[AM05] Pd4GeSi3 in Cmc21: calculated band gap = 0.00 eV